Calculated properties

| Crystal | Symmetry | Case | Theory | Density of states within about 0.4 eV of the Fermi level [states/eV per atom] |
|---|---|---|---|---|
| Ti₂Ag | I4/mmm, no. 139 | - | r²SCAN | 0.735 |
| TaNbC₂ | P2/m, no. 10 | neutral Ta-site vacancy (VTa) (site 1 of 2), supercell of 24 atoms | r²SCAN | 0.294 |